SiOCH model surface of methylated a-SiO$_{2}$ (2.8 Si-CH$_{3}$/nm², 1.4 OH/nm²), RuO4 adsorbed on a full inhibitor layer of butyltrihydroxysilane (bound by Si(nBu)(OH)3 → SiC4H11O3* + H*; 2.8 per nm²), 1.45 nm² supercell
functional: HSE06-D3(BJ)//r2SCAN+rVV10
remark: not checked against measurements; one patch of a glass that a learned potential made; the slab may have a lower form
ΔE$_{ads}$ for the molecularly adsorbed state (negative = stable): -0.50 eV